DFT results

At the r2SCAN level, Bi2K3O12P3 (C2/c, no. 15) shows an electrons per atom (filled shells, K 3p) of 6.0, a band centre from the valence band top (filled shells, K 3p) of -11.54 eV, an electrons per atom (filled shells, Bi 6s) of 1.8, a band centre from the valence band top (filled shells, Bi 6s) of -7.94 eV, an electrons per atom (filled shells, Bi 6p) of 1.2 and a band centre from the valence band top (filled shells, Bi 6p) of -4.42 eV. According to r2SCAN, CoIr7 (Fm-3m) has a log moment slope with log volume of 0.55 and a hydrostatic bulk modulus of 348 GPa. At the r2SCAN + SOC level, C12H17N4O6P (Pmn2_1, no. 31) shows a valence spin splitting of 0.00 meV and a conduction spin splitting of 0.00 meV. At the r2SCAN level, CoCuY2 (P2_1/m, no. 11) shows a log moment slope with log volume of 2.22 and a hydrostatic bulk modulus of 62.0 GPa. According to r2SCAN, Pd9CuSn2 (P4/mmm) has an elastic constant (C11) of 194 GPa, an elastic constant (C12) of 155 GPa, an elastic constant (C13) of 158 GPa, an elastic constant (C33) of 195 GPa, an elastic constant (C44) of 68.2 GPa and an elastic constant (C66) of 61.2 GPa. At the HSE06 level, CuLiPa2S5 (Cmc2_1, no. 36) shows a sizes of the largest moments within atomic spheres (Pa) of 0.83 μB. At the r2SCAN level, SrLaPd4 (F-43m) shows an electrons per atom (filled shells, La 5d) of 2.2, a band centre from the Fermi level (filled shells, La 5d) of -2.61 eV, an electrons per atom (filled shells, La 4f) of 0.2, a band centre from the Fermi level (filled shells, La 4f) of -2.37 eV, an electrons per atom (filled shells, Pd 4d) of 9.4 and a band centre from the Fermi level (filled shells, Pd 4d) of -2.90 eV. According to r2SCAN, InMg2Pt (P6_3/mmc, no. 194) has an interband ε2 (3 eV) of 9.8 and an interband ε2 (5 eV) of 5.3.